Calculated properties

Zn3CdSSe2Te (space group Cm) | DFT (LDA) (remark: doubtful: it includes the strain energy of another functional's geometry) | ΔH_mix relative to Zn4SSe2Te (Cm) and Cd4SSe2Te (Cm): 9.263 meV per atom